## hydroxylated α-cristobalite SiO2(101) (single silanols, 4.9 OH/nm²), band of the bend of OH bonded to Mg and Si (mixed with the Si-O stretch of OH bonded to Mg and Si; the lower in wavenumber of 2 such; one mode per cell) at the reacting site after the step Mg-O-H* + HfCl4 → Mg-O-HfCl3* + HCl (earlier: MgCp2 binds at O-H and loses Cp as CpH, then H2O replaces the grafted group's Cp with OH, releasing CpH), 1.6 nm² cell
rev-vdW-DF2 results
remark: such values missed their lab check in r2SCAN+rVV10; the product may have lower forms
harmonic normal-mode frequency: 942 cm⁻¹